Computed values

Q: What does r2SCAN give for Ir at the Si position in tetragonal ZrNi<sub>2</sub>Si<sub>2</sub> in #139 (1 in every 10 substituted)?
A: The density of states within about 0.4 eV of the Fermi energy is 0.589 states/eV per atom.

Q: What does vdW-DF3-opt1 give for a (010) slab of monoclinic Mg<sub>2</sub>PdAu<sub>6</sub> in #12 (t<sub>film</sub> = 3.9 Å) (remark: doubtful: it includes the strain energy of another functional's geometry)?
A: The surface formation energy is 1.35 J/m^2.

Q: What does r2SCAN0 give for Ge substituting for N (site 3 of 5) in Y2Sc3In3N8 in C2/m (1 in 16) (remark: doubtful)?
A: The calculated maximum bandgap in the neighbourhood of the Fermi energy is 1.614 eV and the calculated energy of the lowest unoccupied state relative to the highest occupied state is 1.614 eV.

Task: estimate the r2SCAN+rVV10 result for a neutral W vacancy (site 2 of 2) in Ta4W3Ru in Pmmm (32-atom cell).
Answer: density of states within about 0.4 eV of the Fermi energy 0.570 states/eV per atom

Q: What does PBEsol give for Au8CdCu5Zn2 in Cm (far pair) (remark: doubtful)?
A: The energy of the pair relative to the two isolated defects is -0.265 eV.

Q: What does r2SCAN give for monoclinic Ba<sub>4</sub>Mg<sub>4</sub>Bi<sub>2</sub>SbAsH<sub>4</sub> in #6?
A: The volume is 25.6 Å^3/atom.

Task: estimate the LDA result for Os at the Fe position in skutterudite BaFe<sub>4</sub>Sb<sub>12</sub> (1 in every 8 substituted).
Answer: density of states within about 0.4 eV of the Fermi energy 0.778 states/eV per atom, spin polarization P close to the Fermi level -31.64 %, M<sub>tot</sub> per cell 3.319 μB and largest local spin magnetic moment μ<sub>spin</sub> 0.522 μB

Q: What does r2SCAN give for a (11-20) slab of trigonal YHf<sub>2</sub>N<sub>3</sub> in #164 (t<sub>film</sub> = 6.5 Å)?
A: The mean NN distance is 2.118 Å, the film thickness (nucleus to nucleus) is 5.664 Å and the shortest interatomic distance d<sub>min</sub> is 2.030 Å.

Q: What does HISS give for rhombohedral Hf<sub>6</sub>InN in #148?
A: The density of states within about 0.2 eV of the Fermi energy is 0.541 states/eV per atom.

Q: What does PBEsol give for a neutral Au monovacancy (14-fold site) in triclinic Au<sub>10</sub>Zn<sub>2</sub>Bi in #2 (pure-element reservoirs, 26-atom supercell)?
A: The ΔE<sub>f</sub> is 0.53 eV.

Task: estimate the HSE06 result for the (010) surface of Cs2GeSeTe in P21/m (6.6 Å film).
Answer: calculated VBM–CBM gap 2.27 eV

Q: What does r2SCAN give for a neutral Se monovacancy in orthorhombic RbVSe<sub>2</sub> in #70 (32 atoms/cell) (remark: doubtful: the cell isn't fully relaxed)?
A: The density of states within about 0.4 eV of the Fermi energy is 0.355 states/eV per atom, the spin polarization P close to the Fermi level is 91.17 %, the M<sub>tot</sub> per cell is 18 μB and the largest local spin magnetic moment μ<sub>spin</sub> is 2.500 μB.